Calculated properties

| Formula | System | Functional | Remark | 0 K dissociation energy [eV] |
|---|---|---|---|---|
| gas-phase dissociation RhCp(CO)(thf)⁻ (in loosely held pieces) → RhCp(CO)⁻ + THF | thf: tetrahydrofuran | ωB97M-V//ωB97X-D3(BJ) | not checked against measurements | 0.36 |
| the gas-phase dissociation Ti(NHtBu)(OMe)3⁺ → Ti(OMe)3 + NHtBu⁺ (rearranged) | - | ωB97M-V//ωB97X-D3(BJ) | not checked against measurements | 0.69 |
| gas-phase dissociation Hf(allyl)(NMe2)3⁺ → Hf(NMe2)3⁺ + allyl | - | ωB97M-V//ωB97X-D3(BJ) | not checked against measurements | 1.61 |
| gas-phase dissociation GaMe3(thf)⁺ → GaMe3 + THF⁺ | thf: tetrahydrofuran | ωB97M-V//ωB97X-D3(BJ) | not checked against measurements | 2.24 |
| the gas-phase dissociation SiF(NMe2)2⁺ → SiF(NMe2) + NMe2⁺ (rearranged) | - | ωB97M-V//ωB97X-D3(BJ) | not checked against measurements | 1.74 |
| gas-phase dissociation AsMe2(OSiMe3)⁻ (in loosely held pieces) → AsMe2⁻ + OSiMe3 | - | ωB97M-V//ωB97X-D3(BJ) | not checked against measurements; the ion is at best metastable | 2.80 |
| gas-phase dissociation AsMe2(NEt2)⁺ → AsMe(NEt2)⁺ + CH3 | - | ωB97M-V//ωB97X-D3(BJ) | not checked against measurements | 1.63 |
| gas-phase dissociation SbCl3(NMe3)⁺ (in loosely held pieces) → SbCl3 + NMe3⁺ | - | ωB97M-V//ωB97X-D3(BJ) | not checked against measurements | 0.57 |
| gas-phase dissociation MoO2H(iPr-amd)⁺ (rearranged) → MoO2H + iPr-amd⁺ (rearranged) | iPr-amd: N,N'-diisopropylacetamidinato | ωB97M-V//ωB97X-D3(BJ) | not checked against measurements | 3.93 |
| the gas-phase dissociation SeH(NHtBu)⁻ (in loosely held pieces) → SeH⁻ + NHtBu | - | ωB97M-V//ωB97X-D3(BJ) | not checked against measurements | 0.52 |
| gas-phase dissociation Se(NEt2)(OH)⁺ → Se(OH) + NEt2⁺ (rearranged) | - | ωB97M-V//ωB97X-D3(BJ) | not checked against measurements; the ion is at best metastable | -0.30 |
| the gas-phase dissociation Te(tBu)Cl⁻ → Te(tBu)⁻ + Cl | - | ωB97M-V//ωB97X-D3(BJ) | not checked against measurements | 2.45 |
| splitting of Fe(CO)₃(PF₃)⁺ in vacuum into neutral Fe(CO)₂(PF₃) and the CO cation | - | ωB97M-V//ωB97X-D3(BJ) | not checked against measurements; the double hybrid and the other functionals disagree; a ground state's spin is unsure | 8.46 |
| the gas-phase dissociation SiCpF3⁻ → SiCpF2⁻ + F | - | ωB97M-V//ωB97X-D3(BJ) | not checked against measurements; the ion is at best metastable | 4.30 |
| the gas-phase dissociation BCl2(NMe2)⁺ → BCl2 + NMe2⁺ (rearranged) | - | ωB97M-V//ωB97X-D3(BJ) | not checked against measurements | 2.08 |
| gas-phase dissociation SMe⁺ (rearranged) → H2CS⁺ + H | parent molecule: methanethiyl radical | ωB97M-V//ωB97X-D3(BJ) | not checked against measurements | 3.63 |
| gas-phase dissociation Mn(OH)(Me-amd)⁺ → Mn(OH)⁺ + Me-amd | Me-amd: N,N'-dimethylacetamidinato | ωB97M-V//ωB97X-D3(BJ) | not checked against measurements | 3.99 |
| gas-phase dissociation CoCp(CO)(py)⁻ → Co(CO)(py) + Cp⁻ | py: pyridine | ωB97M-V//ωB97X-D3(BJ) | not checked against measurements; spin-contaminated | 1.68 |
| gas-phase dissociation TePhCl⁺ → TePh + Cl⁺ | - | ωB97M-V//ωB97X-D3(BJ) | not checked against measurements | 7.60 |